First-principles data

With DFT (r2SCAN), we obtain for S on the O site (next to 4 La) in pyrochlore La2Ir2O7 (site fraction 1/28) an electronic density of states near the Fermi level (within about 0.4 eV) of 0.415 states/eV per atom.
With vdW-DF, we obtain for TaGe (F-43m) an electronic density of states near the Fermi level (within about 0.4 eV) of 0.915 states/eV per atom.
Calculations on a neutral Ni vacancy (8-fold site) in Ni5Ge3 (P63/mcm) (32-atom cell) with hybrid DFT (HSE06) yield an electronic density of states near the Fermi level (within about 0.4 eV) of 0.273 states/eV per atom.
With hybrid DFT (HSE06), we obtain for Cr substituting for Ti in L12 TiIr3 (Pm-3m) (1 in 8) an electronic density of states near the Fermi level (within about 0.4 eV) of 0.454 states/eV per atom.